{"formula": "InGaZnO4", "sg": "P2/m", "case": "P on O's site, with its cations ordered, on the O site with 2 Ga + 2 Zn neighbours at a mean 2.03 Å, net spin 1 μB at charge 0 and 0 μB at charge -1, in a metastable form at charge -1", "xc": "DD-r2SCAN", "remark": "one charge is never the lowest (negative U); such values missed their lab check", "reorganization energy in charge state 0, from the optimized geometry of charge state -1 [eV]": 1.08, "electron–phonon coupling strength (Huang–Rhys factor) in charge state 0, from the geometry of charge state -1": 50, "effective phonon energy ħΩ in charge state 0, along the 0/-1 configuration coordinate [meV]": 18, "reorganization energy in charge state -1, from the optimized geometry of charge state 0 [eV]": 1.02, "electron–phonon coupling strength (Huang–Rhys factor) in charge state -1, from the geometry of charge state 0": 48, "effective phonon energy ħΩ in charge state -1, along the 0/-1 configuration coordinate [meV]": 17}
{"formula": "aqueous conversion of [Cd(C2H3O2)(H2O)5]⁺ (octahedral, singlet, ligand bound by 1 carboxyl O) to [Cd(C2H3O2)(H2O)4]⁺ (octahedral, singlet, ligand bound by 2 carboxyl O)", "case": "balanced by liquid water; ligand, in any protonation state: acetate", "xc": "ωB97M-V/SMD//B3LYP-D4 with 12 explicit outer waters and a learned potential's vibrations", "remark": "not checked against measurements; unsure by about 10 kJ/mol", "standard Gibbs energy difference (products − reactants) at 25 °C [kJ mol⁻¹]": 8.0}